First-principles data

| crystal | space group | expt. | functional | remark | formation energy [eV per atom] |
|---|---|---|---|---|---|
| cubic cesium hexaiodozirconate | - | - | MACE-MPA-0 (machine-learned potential) | - | -1.44 |
| tetragonal CaPbO3 (calcium metaplumbate) | I4/mcm | - | LAK | - | -1.88 |
| rhombohedral Sb2O2Te | R3m | - | MACE-MPA-0 (machine-learned potential) | doubtful: it includes the strain energy of another functional's geometry | -0.63 |
| hexagonal MoWN2Br2 | P-6m2 | - | vdW-DF-cx | - | -0.13 |
| CaZn3O4 | Amm2 | - | MACE-MPA-0 (machine-learned potential) | - | -1.86 |
| orthorhombic MgTa2O6 (magnesium ditantalate) | Cmmm | - | RPBE | doubtful: it includes the strain energy of another functional's geometry | -2.61 |
| KLaHfRuO6 | F-43m | - | WC | doubtful: it includes the strain energy of another functional's geometry | -2.69 |
| tetragonal Tl2V3La3C2 | P-4m2 | - | PET-OMat-S (machine-learned potential) | - | 0.10 |
| BiSb5Te6 | P3m1 | - | LDA | doubtful: it includes the strain energy of another functional's geometry | -0.13 |
| beta-quartz silicon dioxide | - | SiO2 (α-quartz, P3121): formation enthalpy = -910.4 kJ/mol, or -3.145 eV/atom (single crystal, 298 K) | r²SCAN+D3(BJ) | doubtful: it includes the strain energy of another functional's geometry | -3.06 |
| monoclinic Ru3PbO8 | C2/m | - | MACE-MPA-0 (machine-learned potential) | - | -1.10 |
| monoclinic NiPtCo2Si4 | Pm | - | LDA | - | -0.67 |